Calculated properties

| Compound | Space group | Case | Functional | Remark | Isotropic ⁹¹Zr HFCC [MHz] |
|---|---|---|---|---|---|
| m-ZrO2 | - | substitutional carbon on the oxygen site complexed with substitutional chlorine on the oxygen site, charge -2, spin 1/2, on the O site with 4 Zr at a mean 2.21 Å and the O site with 3 Zr at a mean 2.09 Å, about C1 symmetry, nucleus: Zr with 6 O at 2.11 to 2.28 Å and 1 Cl at 2.41 Å, with the most spin | r²SCAN on HSE06 geometries | hardly checked against measurements for such a metal; much of the isotropic part may be the PAW potential's error; the isotropic part is numerically unsure by about 3 MHz; the orbital term is left out, and may be large; the isotropic part lacks core polarization; in a test radical the isotropic part was over 25% off the all-electron value | 46.4 |
| HfZrO4 | Pc, no. 7 | substitutional aluminum on the hafnium site complexed with substitutional aluminum on the hafnium site, polar orthorhombic phase, Hf and Zr in alternate (001) planes, charge -1, spin 1/2, about C1 symmetry, nucleus: Zr with 7 O at 2.05 to 2.35 Å, 3.52 Å from the atom with the most spin | HSE06 | this charge is never the stable one; the isotropic part is numerically unsure by about 3 MHz; the isotropic part lacks core polarization | 2.95 |